Ta2AgCu3 (space group No. 156), neutral Ta_Ag, 24-atom cell | DFT (r2SCAN) | average outward displacement of the defect's nearest neighbors -0.009 Å | maximum change in position of a host atom 0.110 Å
NbWAl6 (space group P4/mmm), neutral Nb vacancy, 32-atom cell | DFT-PBEsol | average outward displacement of the defect's nearest neighbors -0.048 Å | maximum change in position of a host atom 0.139 Å
ZrNi5 (space group F-43m), neutral Zr vacancy, 24-atom cell | DFT (LDA) | average outward displacement of the defect's nearest neighbors -0.013 Å | maximum change in position of a host atom 0.025 Å
Mg2Zn3S5 (space group Cm), neutral S vacancy (site 2 of 5), 30-atom cell | DFT-PBEsol | average outward displacement of the defect's nearest neighbors -0.251 Å | maximum change in position of a host atom 0.266 Å
Ti5Ge3 (space group No. 193), neutral Vac_Ti (8-fold site), 32-atom cell | DFT-PBE | average outward displacement of the defect's nearest neighbors -0.065 Å | maximum change in position of a host atom 0.099 Å
TaWS4 (space group No. 187), neutral Vac_W, 24-atom cell | r2SCAN+D3(BJ) | average outward displacement of the defect's nearest neighbors 0.055 Å | maximum change in position of a host atom 0.107 Å
Zr2TiSnS8 (space group C2/m), neutral Sn-on-S antisite (next to 1 Sn and 2 Zr), 24-atom cell | DFT-PBE | average outward displacement of the defect's nearest neighbors 0.056 Å | maximum change in position of a host atom 0.559 Å
Ga2NAs (space group No. 156), neutral Ga_As, 36-atom cell | DFT-PBEsol | average outward displacement of the defect's nearest neighbors -0.015 Å | maximum change in position of a host atom 0.153 Å
ordered Si0.875Ge0.125 (space group No. 215), neutral Vac_Ge, 32-atom cell | DFT (r2SCAN) | average outward displacement of the defect's nearest neighbors -0.114 Å | maximum change in position of a host atom 0.114 Å
Ga7PAs4Sb2 (space group No. 8), neutral As_Ga (site 5 of 7), 42-atom cell | DFT (r2SCAN) | average outward displacement of the defect's nearest neighbors 0.131 Å | maximum change in position of a host atom 0.155 Å
Co2PtPdSi4 (space group No. 6), neutral Pt_Co (next to 2 Co, 2 Pd and 6 Si), 32-atom cell | DFT-PBEsol | average outward displacement of the defect's nearest neighbors 0.072 Å | maximum change in position of a host atom 0.145 Å
Sn2GeSeTe2 (space group No. 156), neutral Vac_Sn (next to 6 Te), 24-atom cell | DFT (r2SCAN) | average outward displacement of the defect's nearest neighbors -0.037 Å | maximum change in position of a host atom 0.393 Å
GeSiO4 (space group Cmmm), neutral Ge vacancy, 24-atom cell | DFT-PBEsol | average outward displacement of the defect's nearest neighbors 0.067 Å | maximum change in position of a host atom 0.126 Å
ScInGa2O6 (space group No. 164), neutral Sc_Ga, 30-atom cell | DFT-PBEsol | average outward displacement of the defect's nearest neighbors 0.080 Å | maximum change in position of a host atom 0.091 Å
ordered Ge0.2Si0.8 (space group No. 160), neutral Vac_Si (site 2 of 8), 40-atom cell | DFT-PBEsol | average outward displacement of the defect's nearest neighbors -0.526 Å | maximum change in position of a host atom 1.543 Å
MgCdZnO3 (space group Cm), neutral Cd vacancy (site 2 of 2), 36-atom cell | DFT-PBE | average outward displacement of the defect's nearest neighbors 0.071 Å | maximum change in position of a host atom 0.220 Å
ordered Ga0.5Al0.5P (space group No. 156), neutral Vac_Al, 36-atom cell | DFT-PBEsol | average outward displacement of the defect's nearest neighbors -0.147 Å | maximum change in position of a host atom 0.150 Å
BeCd3S2Se2 (space group No. 156), neutral Vac_S (next to 4 Cd), 32-atom cell | DFT (r2SCAN) | average outward displacement of the defect's nearest neighbors -0.360 Å | maximum change in position of a host atom 0.616 Å
ordered Si0.5Ge0.375Sn0.125 (space group No. 25), neutral Vac_Ge (next to 2 Ge and 2 Sn), 32-atom cell | DFT (LDA) | average outward displacement of the defect's nearest neighbors -0.469 Å | maximum change in position of a host atom 0.586 Å
ordered Sc0.5In0.5ZrN2 (space group No. 160), neutral Vac_Zr (site 2 of 2), 32-atom cell | DFT (r2SCAN) | average outward displacement of the defect's nearest neighbors 0.116 Å | maximum change in position of a host atom 0.122 Å
Si2CGe (space group No. 160), neutral C_Ge (site 1 of 2), 32-atom cell | DFT-PBE | average outward displacement of the defect's nearest neighbors -0.389 Å | maximum change in position of a host atom 0.948 Å
PbCdSSe (space group No. 160), neutral Vac_Se, 28-atom cell | DFT-PBEsol | average outward displacement of the defect's nearest neighbors -0.081 Å | maximum change in position of a host atom 0.336 Å
BaTiO3 (space group No. 25), neutral Vac_Ti, under +1.5% of biaxial strain in the (100) plane, 30-atom cell | DFT-PBEsol | average outward displacement of the defect's nearest neighbors 0.203 Å | maximum change in position of a host atom 0.381 Å
ordered Cd0.25Hg0.25Zn0.5S (space group No. 8), neutral Hg_Cd, under +1% of biaxial strain in the (10-10) plane, 32-atom cell | DFT-PBEsol | average outward displacement of the defect's nearest neighbors 0.016 Å | maximum change in position of a host atom 0.041 Å